Simulation summary

Compound	Space group	System	Method	Remark	Result
Cu$_{4}$Ni$_{3}$Co	P-4m2, No. 115	Fe$_{\mathrm{Co}}$, 1/4 substitution	BEEF-vdW	-	density of electronic states g(E) within roughly 0.4 eV on either side of the Fermi level 0.967 states/eV per atom; spin polarisation in the vicinity of the Fermi level -52.89 %; total spin magnetic moment of the cell 12.07 μ_B; maximum local spin moment 2.843 μ_B
Al$_{3}$AgCuSc	P6$_{3}$/mmc, No. 194	-	r²SCAN	-	density 4.912 g/cm^3; average nearest-neighbor distance 2.659 Å; unit cell dimension a 5.278 Å; c 8.333 Å; average distance from Cu to its 6 nearest neighbors 2.581 Å; average distance from Ag to its 6 nearest neighbors 2.581 Å
In$_{5}$NiRh$_{4}$	P4/mmm, No. 123	-	GGA-PBEsol	-	density of electronic states g(E) within roughly 0.2 eV on either side of the Fermi level 0.441 states/eV per atom
Cd$_{3}$S$_{2}$Se	Fdd2, No. 43	Cl$_{\mathrm{Se}}$, 1/4 substitution	r²SCAN	-	unit cell dimension a 8.483 Å; lattice parameter b 25.45 Å; c 11.95 Å; average nearest-neighbor distance at the 4-coordinate dopant site 2.791 Å; per-atom volume change ΔV/V$_{0}$ 1.477 %
SnInZr$_{2}$	P4/mmm, No. 123	neutral Sn$_{\mathrm{In}}$, 32-atom cell, chemical potentials of the pure elements	MS-B86bl	doubtful: it includes the strain energy of another functional's geometry	ΔE$_{f}$ -0.14 eV
Al$_{3}$CuNi$_{4}$	P4/mmm, No. 123	(110) face, 8.1 Å thick	LDA	-	vacuum work function 4.86 eV
Pd$_{2}$PtTe$_{3}$Se$_{3}$	-	2D sheet	HSE	-	unit cell dimension a 6.631 Å; geometric thickness (center to center of the outermost atoms) 2.682 Å
SrMg4Ga2	Cmmm	(100) surface, 6.8 Å film	HSE	-	density of electronic states g(E) within roughly 0.2 eV on either side of the Fermi level 0.635 states/eV per atom
AgPt	P-3m1, No. 164	-	GGA-PBEsol	-	computed E$_{g}$ 0.00 eV
La$_{4}$GeBiTe$_{2}$	P2/m, No. 10	Mo$_{\mathrm{Bi}}$, 1/4 substitution	HSE	-	substitution energy 5.08 eV
ordered Sn$_{0.2}$Ge$_{0.8}$S$_{0.4}$Te$_{0.6}$	R3m, No. 160	(11-20) face, 4.1 Å thick	r²SCAN	-	conduction band minimum below the vacuum level 3.90 eV
Bi$_{2}$Si$_{3}$O$_{9}$	P6$_{3}$/m, No. 176	-	SevenNet-0+D3(BJ) (machine-learned potential)	-	ΔH$_{f}$ -2.36 eV/atom
MgCdSSe	Cm	(010) surface, 6.3 Å film	HISS	-	computed smallest direct gap 3.690 eV
Zn$_{3}$Pd$_{2}$Sr$_{2}$	C2/m, No. 12	neutral B$_{\mathrm{i}}$, 28-atom cell, chemical potentials of the pure elements	r²SCAN	-	ΔE$_{f}$ 1.69 eV
γ-CuTi-type AgTi	-	Sn$_{\mathrm{Ti}}$, 1/16 substitution	HSE	-	substitution energy 0.01 eV
NiSe$_{2}$O$_{5}$	C2/c, No. 15	-	optB88-vdW	-	maximum local spin moment 1.560 μ_B